Calculated properties

formula	symmetry	system	method	electronic density of states near the Fermi level (within about 0.2 eV) [states/eV per atom]
(1 0 0) NbWSi$_{4}$ surface	C2/m	d$_{slab}$ = 8.0 Å	PBEsol	0.579
(0001) hexagonal CuS surface	-	d$_{slab}$ = 13.7 Å	BLYP	0.259